Computed values

Q: What does CCSD(T)//ωB97X-D3(BJ) give for the gas-phase dissociative electron attachment e⁻ + Si(NCO)3 → Si(NCO)2⁻ + NCO (remark: not checked against measurements)?
A: The thermochemical onset at 0 K is 1.98 eV.

Q: What does HSE06 + Boltzmann transport with a constant mean free path give for orthorhombic Li$_2$La$_2$Ge$_3$ [Cmcm] (r2SCAN cell and atomic positions, with b > c > a) (remark: the same calculation in r2SCAN missed its lab check; a component's sign depends on the scattering that is assumed; so anisotropic that a polycrystal's value can lie far from the mean)?
A: The low-field Hall coefficient R$_0$ for H ∥ a at T = 295 K is -18.4 ×10⁻¹⁰ m³/C, the initial slope dρ_H/dB of the ordinary Hall resistivity for B ∥ b at 295 K (negative if electron-like) is 6.54 ×10⁻¹⁰ m³/C, the low-field ordinary R$_H$ (295 K, H ∥ c) is 30.3 ×10⁻¹⁰ m³/C and the direction-averaged ordinary low-field Hall coefficient R$_H$ at 295 K (negative for electrons) is 6.15 ×10⁻¹⁰ m³/C.

Task: estimate the HSE06-D3(BJ)//r²SCAN+rVV10 result for the reaction Mo(CO)6 → Mo(CO)5* + CO at a full inhibitor layer of HCOOH (bound by HCOOH + OH* → CHO2* + H2O; 4.5 per nm²), less one molecule per cell, on a-Al$_2$O$_3$ slab with 7.2 surface OH per nm² (lateral cell area: 1.11 nm²) (remark: not checked against measurements; one patch of a glass that a learned potential made; the slab has a lower form).
Answer: apparent barrier (transition state vs. separated reactants) 0.70 eV, activation energy E$_a$ referenced to the adsorbed state 1.44 eV, reaction energy from the separated reactants to the adsorbed products 0.57 eV and ΔE, separated reactants → separated products 0.77 eV

Task: estimate the r²SCAN + Boltzmann transport with a constant relaxation time result for rhombohedral HfNi$_3$ [R$\bar{3}$m] (at the r2SCAN equilibrium geometry) (remark: this method missed its lab check on Hall coefficients for a constant mean free path; the mean Hall coefficient's sign depends on the scattering that is assumed; so anisotropic that a polycrystal's value can lie far from the mean).
Answer: low-field Hall coefficient R$_0$ for H ∥ a at T = 295 K 6.39 ×10⁻¹⁰ m³/C, low-field ordinary R$_H$ (295 K, H ∥ c) 38.7 ×10⁻¹⁰ m³/C and direction-averaged ordinary low-field Hall coefficient R$_H$ at 295 K (negative for electrons) 17.2 ×10⁻¹⁰ m³/C

Task: estimate the ωB97M-V//ωB97X-D3(BJ) result for the gas-phase dissociation Rh(allyl)(CO)⁻ → Rh(CO) + allyl⁻ (remark: not checked against measurements; unsure, as CCSD(T) disagrees).
Answer: dissociation energy at 0 K 3.01 eV

Q: What does HSE06-D3(BJ)//r²SCAN+rVV10 give for the etch step CH3F(g) → CH3 (on 1 O) + F (on 1 Sn) (CH3F breaking its C-F bond) on clean rutile SnO$_2$(110) surface (periodic slab with a lateral area of 1.29 nm²) (remark: not checked against measurements; sensitive to the slab's thickness)?
A: The forward barrier from the adsorbed state is 1.69 eV, the E(TS) − E(separated reactants) is 0.87 eV and the activation energy of the reverse reaction is 3.09 eV.

Q: What does r²SCAN give for gallium-doped wurtzite Al$_{0.75}$Sc$_{0.25}$N (16.7% of cation sites) (σ = 0, monodomain, single SQS configuration, Al$_{28}$Sc$_{12}$Ga$_8$N$_{48}$) (remark: not checked against measurements)?
A: The elastic stiffness C$_{11}$ is 324 GPa, the elastic stiffness C$_{12}$ is 144 GPa, the elastic stiffness C$_{13}$ is 124 GPa, the elastic stiffness C$_{33}$ is 262 GPa and the elastic stiffness C$_{44}$ is 100 GPa.

Q: What does rev-vdW-DF2 give for HCHO adsorbed on Si-terminated HfSi(210) (axes b < c < a) (remark: this method missed its lab check)?
A: The binding energy to the surface (negative if bound) is -1.90 eV and the E$_{form}$ (ref. CH$_4$(g), H$_2$O(g), H$_2$(g)) is 0.43 eV.

Q: What does ωB97M-V//ωB97X-D3(BJ) give for the gas-phase dissociation Nb(NtBu)Br3 → NbBr3 + NtBu (remark: not checked against measurements; the double hybrid and the other functionals disagree)?
A: The bond cleavage energy at 0 K is 5.47 eV.

Q: What does a mean-field microkinetic model on RPBE//rev-vdW-DF2 (worse than guessing on published processes) give for thermal ALD of Ru on Ru(0001) from Ru(dmbd)(CO)3, then H2O (doses: 10 Pa for 2 s then 100 Pa for 10 s, with 5 s purges, dmbd: 2,3-dimethylbutadiene) (remark: this model missed its lab check; the model has no sink for the precursor's carbon, so any that stays limits growth; no sign that the precursor is stable)?
A: The maximum deposition temperature within the ALD window, scanned from 50 to 400 °C is 400 °C.

Task: estimate the r²SCAN + harmonic transition-state theory result for an O vacancy near the interface of amorphous La2O3 on amorphous SiO2 (1.8 Å into the amorphous La2O3 from interface 1, total charge 0, reaction: the O vacancy + H2 → 2 H on its cations) (remark: one path at one site in one model; the products have a lower arrangement; a lower spin state wasn't relaxed; only H's modes are counted, with one too many at the saddle; no tunnelling; not checked against measurements).
Answer: KIE (k$_H$/k$_D$) of the reverse reaction at 125 °C 0.3 and KIE (k$_H$/k$_D$) of the reverse reaction at 400 °C 0.5

Task: estimate the r²SCAN result for an interstitial Bi in organosilicate glass (SiCOH) with CH$_2$ making up a quarter of the inter-silicon bridges (defect charge +3, energetically preferred site of each cell, arithmetic mean over cells) (remark: this method missed its lab check; the glass is a bond-switching model).
Answer: nearest-neighbor distance of Bi 2.30 angstrom

Task: estimate the RPBE//rev-vdW-DF2 result for the ligand-elimination step RhCl* + H* → Rh* + HCl* on Rh(211) (remark: freeing the products takes more than this barrier; only an estimate, as no saddle converged; a reactant or product has no intact minimum).
Answer: barrier height from the separately adsorbed reactants 1.68 eV

Task: estimate the ωB97M-V/SMD//B3LYP-D4 result for the hydrolysis of the Ge-Ge bond in Ge(OH)$_3$-GeH$_3$ (a cluster model of germanium) in aqueous solution (neat H₂O, associative path, 3 added explicit H₂O) (remark: this method missed its lab check; in ωB97M-V/SMD it lies below a neighboring minimum, so is no barrier from that side).
Answer: relative Gibbs free energy of TS1 (Ge-O bond forming and 2 H transfers, 25 °C, separated reactants set to zero) 85.3 kJ mol⁻¹

Task: estimate the r²SCAN ΔSCF on HSE06 geometries result for an N atom (bonded to 1 Si at 1.84 Å, 1 Al at 1.91 Å and 2 Ga at 1.98 to 2.06 Å; 5.1 Å from the defect's centre; 0.7 Å into the Al0.25Ga0.75N from the interface at the N face (000-1) of Al0.25Ga0.75N) at an N vacancy (charge +3; 1.8 Å into the amorphous Si3N4 from the interface at the N face (000-1) of Al0.25Ga0.75N) in a stack of Si3N4 on the polar faces of Al0.25Ga0.75N (remark: atoms' shifts narrowly missed their lab check; one small model of the interface).
Answer: ΔE$_B$(N 1s) with respect to the mean E$_B$ inside the Al$_{0.25}$Ga$_{0.75}$N without the defect 1.54 eV

Task: estimate the transition-state theory on ωB97M-V//r²SCAN+rVV10 with a CCSD(T) cluster correction result for the reaction N-H* + Si(nPr)Cl3 → N-Si(nPr)Cl2* + HCl (first ligand exchange) on β-Si$_3$N$_4$(0001) substrate with reactive-site densities of 6.0 NH$_2$/nm² and 6.0 NH/nm² (1.50 nm² slab cell) (remark: r2SCAN+rVV10 missed its lab check on barriers).
Answer: log10 of the rate constant in s⁻¹ from the adsorbed state at 300 °C 6.8 and log10 of the rate constant in s⁻¹ from the adsorbed state at 400 °C 7.6